Zr4Sr3BaO12 (Pm) | r2SCAN | shear modulus: 86.6 GPa | elastic modulus (E): 220 GPa | Poisson's ratio (μ): 0.27 | D_calc: 5.62 g/cm3 | bulk modulus: 158 GPa | universal anisotropy: 0.02